First-principles data

the reaction CH3CH2I* → C2H5* + I* on Ir(111) precovered with 2.9 CH2CHCH2 per nm², 1.03 nm² cell | rev-vdW-DF2 (remark: the program warned about an electronic state; the layer rearranges into a higher form than its reference, and a lower one may exist) | C–I distance in the transition state, breaking bond 2.92 Å | transition-state imaginary-mode wavenumber with immobile slab atoms, sign dropped 256 cm-1 | q_Bader(ads) at the TS 0.08 e | ZPVE correction to the forward barrier height -0.08 eV